gallium nitride (P6<sub>3</sub>mc, no. 186), cleavage through a sheet of Y on Ga sites in the (10-10) plane, wurtzite phase, Y areal density 1.51 nm⁻², i.e. 1 per 4 in-plane primitive cells, no net charge, cleavage between atomic layers separated by 1.84 Å, mixed Ga/N termination on each side
functional: r2SCAN meta-GGA
remark: not checked against measurements
segregation energy per Y atom from the bulk to the relaxed fracture surface (negative for an embrittler): -1.45 eV
relaxed (W<sub>sep</sub> − W<sub>sep</sub>,pure)/W<sub>sep</sub>,pure: -9.5 %
relaxed work of separation W<sub>sep</sub> (both surfaces combined): 3.36 J/m^2